Simulation summary

According to r2SCAN+rVV10, LiLaSb₂ in P4/nmm, tetragonal has a D_calc of 6.08 g/cm^3, an energy above the convex hull of competing phases of -33 meV atom⁻¹, a cohesive energy (E_coh) of 3.91 eV atom⁻¹ and a N(EF) of 0.19 per eV per atom. At the DFT-r2SCAN level, LiMg3 in P4/mmm shows a D_calc of 1.58 g/cm^3, an energy above the convex hull of competing phases of 1 meV atom⁻¹, a cohesive energy (E_coh) of 1.72 eV atom⁻¹ and a N(EF) of 0.30 per eV per atom. At the DFT-r2SCAN level, Li2SiO3 in Cmc21 shows a D_calc of 2.55 g/cm^3, an energy above the convex hull of competing phases of -42 meV atom⁻¹ and a cohesive energy (E_coh) of 5.46 eV atom⁻¹. Measurements on Li2SiO3 (Cmc21) find a density of 2.52 g/cm³. According to r2SCAN+rVV10, B1 yttrium(III) phosphide has a D_calc of 4.38 g/cm^3, a cohesive energy (E_coh) of 5.83 eV atom⁻¹ and a N(EF) of 0.08 per eV per atom. Experimentally, it has a density of 4.388 g/cm³ (X-ray) and a cohesive energy of 5.446 eV per atom (heats of formation). According to DFT-r2SCAN, HfSnO4 in Pnc2 has a D_calc of 8.29 g/cm^3 and a cohesive energy (E_coh) of 6.30 eV atom⁻¹. According to DFT-r2SCAN, h-MgO in P63/mmc has a D_calc of 3.04 g/cm^3, an energy above the convex hull of competing phases of 62 meV atom⁻¹ and a cohesive energy (E_coh) of 5.19 eV atom⁻¹. In the lab, MgO (Fm-3m) shows a density of 3.58 g/cm³ (Irtran 5). In the lab, MgO (phase not stated) shows a cohesive energy of 5.2 eV per atom (atomization enthalpy at 298 K, from measured heats, thermochemical cycle). At the DFT-PBE level, LaZrBi in P4/nmm shows a D_calc of 8.21 g/cm^3, an energy above the convex hull of competing phases of 107 meV atom⁻¹, a cohesive energy (E_coh) of 4.92 eV atom⁻¹ and a N(EF) of 0.98 per eV per atom. At the r2SCAN+rVV10 level, CdCl2-type cadmium dibromide shows a D_calc of 5.22 g/cm^3, an energy above the convex hull of competing phases of -110 meV atom⁻¹ and a cohesive energy (E_coh) of 2.46 eV atom⁻¹. Measurements on it find a density of 5.19 g/cm³ (298 K) and a cohesive energy of 2.27 eV per atom. At the DFT-r2SCAN level, Mg₂Ni₃P in R-3m, rhombohedral shows a D_calc of 5.61 g/cm^3, an energy above the convex hull of competing phases of -42 meV atom⁻¹, a cohesive energy (E_coh) of 3.94 eV atom⁻¹ and a N(EF) of 0.53 per eV per atom. According to r2SCAN+rVV10, Th₂Co₂Bi in Pmmn, orthorhombic has a D_calc of 11.45 g/cm^3, an energy above the convex hull of competing phases of 173 meV atom⁻¹, a cohesive energy (E_coh) of 5.28 eV atom⁻¹ and a N(EF) of 0.65 per eV per atom. According to r2SCAN+rVV10, LiZn4Po5 in I-4 has a D_calc of 7.04 g/cm^3, an energy above the convex hull of competing phases of 69 meV atom⁻¹, a cohesive energy (E_coh) of 2.35 eV atom⁻¹ and a N(EF) of 0.37 per eV per atom. At the r2SCAN+rVV10 level, La2C2Te in C2/m shows a D_calc of 6.09 g/cm^3, an energy above the convex hull of competing phases of -74 meV atom⁻¹, a cohesive energy (E_coh) of 6.29 eV atom⁻¹ and a N(EF) of 0.38 per eV per atom. According to DFT-r2SCAN, HfZr₂ in Cmcm, orthorhombic has a D_calc of 8.64 g/cm^3, an energy above the convex hull of competing phases of 42 meV atom⁻¹, a cohesive energy (E_coh) of 5.90 eV atom⁻¹ and a N(EF) of 0.74 per eV per atom. According to DFT-r2SCAN, MgGa3 in Pm-3m has a D_calc of 5.45 g/cm^3, a cohesive energy (E_coh) of 2.60 eV atom⁻¹ and a N(EF) of 0.299 per eV per atom. At the DFT-PBE level, PtHg in P4/mmm shows a D_calc of 18.18 g/cm^3, an energy above the convex hull of competing phases of 113 meV atom⁻¹, a cohesive energy (E_coh) of 2.82 eV atom⁻¹ and a N(EF) of 0.27 per eV per atom. According to DFT-r2SCAN, sodium aluminum tetrafluoride in C2/m, monoclinic has a D_calc of 2.53 g/cm^3, an energy above the convex hull of competing phases of 35 meV atom⁻¹ and a cohesive energy (E_coh) of 4.94 eV atom⁻¹.